[LAK on r²SCAN geometries] low-density a-InGaZnO4 (ρ = 5.53 g/cm³), In atom (bonded to 5 O; 2.59 Å from the defect) at interstitial H (charge -1; as a hydroxyl; nearest metals In at 2.6 Å, Ga at 2.6 Å, Ga at 3.1 Å, In at 3.3 Å and Ga at 3.4 Å) (remark: such values missed their lab check, which had only other elements; a learned potential made the glass; metals trap two of the electrons, and in HSE06 such forms are almost never as stable as charge +1): ¹¹⁵In NMR quadrupolar coupling parameter C_Q = -272 MHz